First-principles data

Calculations on gaseous Ta(OMe) (name: methoxotantalum) with ωB97X-D3(BJ) yield a Hirshfeld atomic charge of Ta of 0.07 e, a Hirshfeld charge on the methoxy ligand of -0.07 e, a spin population (Hirshfeld) of the tantalum atom of 2.00 and an OCH3 group spin population (Hirshfeld) of 0.00. Calculations on gaseous Ta(OMe)5⁻ (doublet, anion of: pentamethoxotantalum) with ωB97X-D3(BJ) (remark: the ion is at best metastable) yield a Hirshfeld atomic charge of Ta of 0.69 e, a min. Hirshfeld charge, single OCH3 ligand of -0.37 e, a maximum Hirshfeld charge among the OMe ligands of -0.30 e, a spin population (Hirshfeld) of the tantalum atom of 0.78, a lowest Hirshfeld spin population on any one OMe ligand of 0.01 and a highest Hirshfeld spin population on any one OMe ligand of 0.06.